First-principles data

trigonal Cd₃STe₂ (space group P3m1, #156) by G0W0@r²SCAN => onset energy of fast electron-initiated impact ionization (G0W0) 7.06 eV, theoretical G0W0 band gap used for the impact ionization rates 1.23 eV, fast impact ionisation onset E_onset for holes (G₀W₀) 7.8 eV, G_0W_0 lifetime τ_e at E − E_CBM = 15 eV 0.62 fs
SrCa2Si2As4 (space group C2/c) by G0W0@r²SCAN => onset energy of fast electron-initiated impact ionization (G0W0) 5.47 eV, G_0W_0 lifetime τ_e at E − E_CBM = 15 eV 0.42 fs, theoretical G0W0 band gap used for the impact ionization rates 1.88 eV
rhombohedral MoS₂ by G0W0@r²SCAN => onset energy of fast electron-initiated impact ionization (G0W0) 4.94 eV, theoretical G0W0 band gap used for the impact ionization rates 1.39 eV, fast impact ionisation onset E_onset for holes (G₀W₀) 4.4 eV, G_0W_0 lifetime τ_e at E − E_CBM = 15 eV 0.46 fs
monoclinic As₃SbTe₆ (space group P2₁/m, #11) by G0W0@r²SCAN => onset energy of fast electron-initiated impact ionization (G0W0) 2.93 eV, theoretical G0W0 band gap used for the impact ionization rates 0.66 eV, fast impact ionisation onset E_onset for holes (G₀W₀) 2.7 eV, G_0W_0 lifetime τ_e at E − E_CBM = 15 eV 0.44 fs